N on O's site in amorphous InGaZnO4, at an O site originally bonded to Ga at 1.89 Å, Zn at 2.07 Å, In at 2.13 Å, Zn at 2.15 Å by HSE06 (remark: a learned potential made the glass; not checked against measurements, and a related check on crystals missed; the RPA puts such levels lower in energy; one site in one model) -> transition level (+1/−1) below Ec 0.63 eV